Simulation summary

Within MACE-MPA-0 (machine-learned potential), AuIn (P4/mmm) is found to have a volume per atom of 21 Å³ per atom.
Within r²SCAN, Sc3Ga2AlN6 (Cm) (+1.6% biaxial strain in the (100) plane, other dimensions held) is found to have a hole effective mass (harmonic mean over directions) of 0.840 m0.
Within r²SCAN, monoclinic BaBiO3 (C2/m) is found to have a formation enthalpy of -2.0 eV per atom.
Mg₃CdZn₂O₆ (P3m1, No. 156) ((0001) plane strained biaxially by -2%) was studied in GGA-PBE, where its unit-cell edge length a equals 3.276 Å, its length of lattice vector c equals 16.42 Å, its ρ_calc equals 4.484 g/cm^3, its mean nearest-neighbour (NN) spacing equals 2.000 Å, its d_min(Cd–first shell) equals 2.167 Å and its maximum distance from Cd to its first-shell neighbors equals 2.239 Å.
Within RPBE, Ag₅PS₄Cl₂ (Amm2, No. 38) is found to have a CBM effective mass of 0.25 m0.
Within RPBE+D3, InGaAlP3 (Cm) is found to have a volume per atom of 22 Å³ per atom.
Within GGA-PBEsol, VMo₂N₃ (P6₃/mmc, No. 194) is found to have a formation enthalpy of -0.9 eV per atom.
When unstrained TiO2 (phase not stated) is measured, the band gap is 3.05 eV (above 800 K). Within HSE, baddeleyite TiO₂ ((100) plane strained biaxially by +2%) is found to have a calculated band gap of 3.6 eV.